{"compound": "CaHN", "space_group": "Pnma, orthorhombic", "system": "on the lattice of SrHN", "method": "evGW0@r2SCAN", "calculated band gap E_g [eV]": 3.52}
{"compound": "Sr5Se4Te", "space_group": "Immm, orthorhombic", "system": "+1.2% uniaxial strain along [001]", "method": "optB88-vdW", "calculated band gap E_g [eV]": 2.22}